First-principles data

Calculations on C<sub>8</sub>H<sub>16</sub>N<sub>2</sub>NiS<sub>2</sub> in No. 15 with r²SCAN+rVV10 yield an electron effective mass along the b axis of 11 m0 and a conduction-band effective mass 12° off the bc-plane normal of 14 m0. With r²SCAN, we obtain for YAg(SO<sub>4</sub>)<sub>2</sub> in No. 148 an electron eff. mass (ab plane) of 0.67 m0 and a c-axis electron effective mass of 1.0 m0. With r²SCAN, we obtain for PbLaO<sub>2</sub>Cl in No. 11 an electron effective mass along the b axis of 0.62 m0, an effective electron mass at 4° to the c direction of 0.87 m0 and a conduction-band effective mass 4° off the bc-plane normal of 4.4 m0. Calculations on Ca<sub>2</sub>CrO<sub>4</sub> in No. 33 with r²SCAN+U yield a c-axis electron effective mass of 6.8 m0 and an electron effective mass along the b axis of 23 m0. Calculations on RbKAgBi in No. 38 with r²SCAN+rVV10 yield a c-axis electron effective mass of 0.20 m0, an electron mass parallel to the a-axis of 0.21 m0 and an electron effective mass along the b axis of 0.29 m0. With r²SCAN+rVV10, we obtain for Rb<sub>2</sub>PuSnSe<sub>4</sub> in No. 10 a m<sub>e</sub>* (7° from [100]) of 3.7 m0, an electron effective mass along the b axis of 8.4 m0 and a conduction-band effective mass at 7° from the normal to the (001) plane of 28 m0. With r²SCAN+rVV10, we obtain for C<sub>13</sub>H<sub>9</sub>IN<sub>2</sub>O<sub>6</sub> in No. 2 an electron mass parallel to the a-axis of 4.6 m0. Calculations on CsNaSnF<sub>6</sub> in No. 149 with r²SCAN yield an electron eff. mass (ab plane) of 0.72 m0 and a c-axis electron effective mass of 0.77 m0.